- Ti4NO in P2/m, on the lattice of Ti4CO: HSE06 (remark: without LO-TO splitting) highest phonon wavenumber at q = 0 (without LO–TO splitting) 563 cm-1
- tetragonal InScCu2O2Te2 in P4mm, No. 99: r2SCAN (remark: without LO-TO splitting) highest phonon wavenumber at q = 0 (without LO–TO splitting) 498 cm-1